Crystal & Space group & Case & measured & Functional & ΔEf [eV/atom] \\
\hline
As2O8Rb2Th & P2_1/c, no. 14 & - & - & r2SCAN+rVV10 & -2.4 \\
KMnO4 & P21/c & no spin & KMnO4 (Pnma): formation enthalpy = -813.4 kJ/mol, or -1.405 eV/atom (298 K) & r2SCAN+rVV10 & -1.6 \\